Simulation summary

Q: What does vdW-DF2 give for the O$_3$/TiC(100) adsorption system with a bare substrate (molecular adsorption, coverage 0.82 nm⁻²) (remark: at best metastable, as a reacted form is lower in r2SCAN+rVV10)?
A: The shortest interfacial O-Ti bond, adsorbate O to substrate Ti is 1.95 Å.